## Pt-Ni-Al compound Pt3NiAl4 [P4/mmm], Pt-site Ag (14-fold site), substituted fraction x = 1/12
SevenNet-l3i5 (machine-learned potential) results
remark: doubtful: it relaxed to a cell whose proportions differ from the given one's by over 8%
substitution energy: 1.8 eV

## barium magnesium silicide Ba2Mg3Si4 [P-1], Si-site Al (site 2 of 4), substituted fraction x = 1/16
rMS-RPBEl results
density of states within about 0.4 eV of the Fermi level: 0.240 states/eV per atom

## Ti-Al compound TiAl [Pmma], Ti-site Zr (next to 6 Al and 6 Ti), substituted fraction x = 1/16
r2SCAN+rVV10 results
substitution energy: 0.3 eV

## Sc-Au-Ag-Ga compound ScAuAgGa [F-43m]
PET-OMAD-S (machine-learned potential) results
remark: without LO-TO splitting
highest zone-center phonon: 210 cm-1

## Ag1 S2 Sb1 [Pnma]
optPBE-vdW results
remark: doubtful: it includes the strain energy of another functional's geometry
formation energy: -0.3 eV/atom
experiment: Ag1 S2 Sb1 (phase not stated): formation enthalpy -103 kJ/mol (298 K, EMF)

## Au-Al compound Au2Al [Fm-3m], (110)-oriented surface, d_slab = 17.0 Å
HSE03 results
remark: doubtful
work function: 4.6 eV

## ordered GeS0.375Te0.625 [Pm]
PBEsol results
lattice constant a: 4.173 Å
lattice constant b: 4.030 Å
lattice constant c: 22.82 Å

## Cl1 Nd1 Te1, thin film exposing the (001) face, ≈8-Å-thick layer
MS0 results
electron affinity: 5.3 eV

## Ni-Sn compound Ni2Sn3 [P6_3/mmc], neutral vacant Ni site, Sn-rich environment, 30 atoms per supercell
r2SCAN results
formation energy: 0.6 eV

## indium copper oxide InCu3O2 [Ibam], neutral vacant Cu site (site 1 of 2), 36-atom supercell
r2SCAN results
density of states within about 0.4 eV of the Fermi level: 0.211 states/eV per atom

## CdHg2S3 [Cmc21], Cu substituting for Hg, 1 in 12
HSE06 results
remark: doubtful
net spin moment of the cell: 1 μB

## cobalt aluminum silicide Co2AlSi2 [P-3m1], Co-site Mo, dopant: Mo, 16.7%
r2SCAN results
lattice constant a: 3.967 Å
lattice constant c: 4.692 Å
mean distance from the doped site to its 11 nearest neighbours: 2.575 Å
change in volume per atom: 6.250 %

## gold tin antimonide AuSn4Sb3 [Pmn2_1], neutral vacant Sn site (site 2 of 3), 32-atom supercell
PBEsol results
remark: doubtful: a label or description may not fit the structure that was computed
mean outward shift of the defect site's first shell of neighbours: -0.784 Å
largest shift of a host atom: 2.094 Å

## cadmium mercury zinc sulfide CdHgZnS3 [P2_1]
SevenNet-0 (machine-learned potential) results
bulk modulus: 55 GPa

## chalcopyrite CuInSe2, In-site Ru, substituted fraction x = 1/8
PBEsol results
remark: doubtful
net spin moment of the cell: 0.174 μB
largest spin moment on one atom: 0.106 μB

## barium lanthanum tantalum oxide Ba2LaTaO6 [R-3], Ta-site Sr, substituted fraction x = 1/4
r2SCAN+D3(BJ)-ATM results
substitution energy: 9.8 eV